First-principles data

wurtzite GaN in P63mc, B on Ga's site next to In on Ga's site, charge +1, spin 1/2, about C1 symmetry, nucleus: Ga with 4 N at 1.93 to 1.95 Å, 1.93 Å from the atom with the most spin, the lower in isotropic coupling's size of 2 such / HSE (remark: the isotropic part lacks core polarization) / gallium-69 hyperfine parameter along the principal axis of weakest coupling: -97.6 MHz / ⁶⁹Ga A-tensor eigenvalue of intermediate magnitude: -98.2 MHz / principal value of A(⁶⁹Ga) with the greatest magnitude: -99.8 MHz
β-Ga$_{2}$O$_{3}$ in C2/m, no. 12, C$_\text{O}$-C$_\text{O}$ associate, charge +1, spin 1/2, on the O site with 3 Ga at a mean 1.91 Å and the O site with 3 Ga at a mean 1.91 Å, about Ci symmetry, nucleus: Ga with 5 O at 1.94 to 2.11 Å and 1 C at 2.13 Å, 2.13 Å from the atom with the most spin, mean of 2 alike / HSE (remark: the isotropic part lacks core polarization) / gallium-69 hyperfine parameter along the principal axis of weakest coupling: 570 MHz / ⁶⁹Ga A-tensor eigenvalue of intermediate magnitude: 570 MHz / principal value of A(⁶⁹Ga) with the greatest magnitude: 646 MHz
zinc-blende GaAs in F-43m, no. 216, Ga$_\text{As}$-Si$_\text{As}$ associate, charge 0, spin 1/2, about C1 symmetry, nucleus: Ga with 1 Ga at 2.39 Å and 3 As at 2.43 to 2.49 Å, 2.39 Å from the atom with the most spin / HSE (remark: sensitive to the k-mesh; rough, as it's sensitive to the k-mesh; the isotropic part lacks core polarization) / gallium-69 hyperfine parameter along the principal axis of weakest coupling: -67.1 MHz / ⁶⁹Ga A-tensor eigenvalue of intermediate magnitude: -68.1 MHz / principal value of A(⁶⁹Ga) with the greatest magnitude: -70.8 MHz